Pb4Cd3Te2SSe4 in Cm was studied in MS-B86bl (remark: doubtful: it includes the strain energy of another functional's geometry), where its ΔE_mix vs. Cm Pb4Cd3S3Se4 and Cm Pb4Cd3Te3Se4 equals 5.883 meV/atom.